DFT results

r2SCAN run on Ta3VFe2 (P4/mmm, tetragonal) finished: real part of the relative permittivity at 633 nm = 2.4, ε2 at 633 nm = 32
r2SCAN shifted to the HSE06 gap run on CsAu(N3)4 (C2/c) finished: computed absorption onset relative to the band gap = 0.17 eV, direct absorption onset at α = 10 μm⁻¹ = 3.39 eV, optical absorption coefficient for vertical transitions at a wavelength of 589 nm = 0.00 per μm, ideal solar cell efficiency η (thickness L = 0.5 μm, direct absorption) = 6.5 %
r2SCAN run on Nb finished: shortest Nb–Nb distance = 2.86 angstrom
r2SCAN + spin-orbit coupling run on Pt2BrCl (R3m) finished: SOC-induced valence-band spin splitting = 13 meV, spin-splitting parameter α of the valence band = 0.37 eV Å, CB spin splitting = 36 meV
r2SCAN + spin-orbit coupling run on Cu2MgGeTe4 (I-42m, tetragonal) finished: valence-band split-off energy = 0.51 eV, SOC-induced valence-band spin splitting = 2 meV, spin-splitting parameter α of the valence band = 0.19 eV Å, CB spin splitting = 13 meV, spin-splitting strength α in the conduction band = 0.45 eV Å
r2SCAN+rVV10 run on Cs2CeI4Cl2 (C2/m, monoclinic) finished: hole mass along the b-axis = 0.70 m₀, hole mass 6° off the a-axis = 12 m₀, effective hole mass along a direction tilted 6° from the normal to the a–b plane = 35 m₀
r2SCAN run on ZnTeF6 (R-3, rhombohedral) finished: electric field gradient Vzz at F = 12.1 ×10²¹ V/m², electric field gradient asymmetry η at the fluorine nucleus = 0.22
r2SCAN+rVV10 run on Pb3As2Te2S4 (R-3m, rhombohedral) finished: closest As–S contact distance = 2.80 angstrom, closest As–Te contact distance = 2.81 angstrom, closest Pb–S contact distance = 2.92 angstrom
r2SCAN+U run on Zn2MnWO6 (P21/c) finished: modulus of the Mn atomic spin moment with SO coupling = 4.11 μB
r2SCAN run on BaNiRhCu (R3m) (remark: metallic, and in good metals electrons carry most of the heat) finished: B/G = 2.78, longitudinal acoustic velocity = 4.01 km s⁻¹, transverse wave speed cT = 1.98 km s⁻¹, Debye velocity = 2.22 km s⁻¹, Debye temp. = 240 K, minimum lattice contribution to the thermal conductivity = 0.58 W m⁻¹ K⁻¹
r2SCAN+U run on Cu2AlCrO4 (P-3m1) finished: E(VB) − E(VB−1) in the spin channel of the valence-band maximum = 0.00 eV
r2SCAN run on Y6Ir5Pd (Immm) finished: computed Eg = 0.0 eV
r2SCAN+rVV10 run on C11H20AuClN2 (C2/c, monoclinic) finished: electric field gradient Vzz at N = -4.39 ×10²¹ V/m², electric field gradient asymmetry η at the nitrogen nucleus = 0.18, magnitude of CQ(N) = 2.17 MHz, highest nuclear quadrupole resonance frequency of nitrogen = 1.72 MHz, electric field gradient Vzz at Cl = 15.1 ×10²¹ V/m², electric field gradient asymmetry η at the chlorine nucleus = 0.03
r2SCAN+rVV10 run on CsVAt3 (P6_3/mmc, hexagonal) finished: mean Bader basin volume V_Bader of Cs = 40.9 Å³, mean Bader basin volume V_Bader of V = 13.9 Å³, mean Bader basin volume V_Bader of At = 50.3 Å³
r2SCAN run on LaIrGeSi (Cmcm, orthorhombic) finished: g(EF) = 0.45 per eV per atom
r2SCAN run on TaNiPd2 (Pmmn) finished: DOS(EF) (with SOC) = 0.51 per eV per atom